Computed values

DFT-PBEsol predicts that the band of the bend of OH bonded to two Hf (mixed with the skeletal bend at OH bonded to two Hf; antisymmetric Hf-O stretch of OH bonded to two Hf; the 5th highest in wavenumber of 5 such; one mode per cell) at the reacting site after the step O-H* + HfCl4 → O-HfCl3* + HCl on hydroxylated m-HfO2(001) with 7.6 bridging OH/nm² (1.1 nm² cell) (remark: not checked against measurements; the product may have lower forms; less sure, as it couples to atoms that were held; rough, from few k-points) has an IR intensity per cell summed over both in-plane directions of 130 km/mol.